Computed values

Li2NiAlO4 in P2/m
functional: r2SCAN+U
remark: the crystal is unstable
ΔE for O2 release: 1.53 eV per molecule

Ra2NdBiO6 in R-3m, #166
functional: r2SCAN
remark: the crystal is unstable
ΔE for O2 release: 1.71 eV per molecule